Computed values

crystal & space group & method & result \\
\hline
spinel CdSc2Se4 & - & r2SCAN+rVV10 & compression modulus 67 GPa \\
LuAu3 & Pmmn & r²SCAN & ρ 16.62 g/cm^3; signed distance to the hull of all other phases (positive above) -7 meV per atom; DOS at the Fermi level 0.33 per eV per atom \\
PtTe5 & P2/m & r²SCAN & ρ 7.65 g/cm^3; signed distance to the hull of all other phases (positive above) 43 meV per atom; cohesive energy Ec 3.01 eV/atom; DOS at the Fermi level 0.23 per eV per atom \\
YHfSn & I4/mmm & r²SCAN & ρ 8.25 g/cm^3; signed distance to the hull of all other phases (positive above) 47 meV per atom; cohesive energy Ec 5.18 eV/atom; DOS at the Fermi level 0.58 per eV per atom \\